DFT-r2SCAN predicts that ordered Ba0.5Sr0.5PbO3 (Imm2, No. 44) has an avg. distance from Sr to its 5 NNs of 2.590 angstrom.

DFT-PBEsol gives Ba2BiSbSr2 (Imm2, No. 44) an avg. distance from Sr to its 5 NNs of 3.600 angstrom.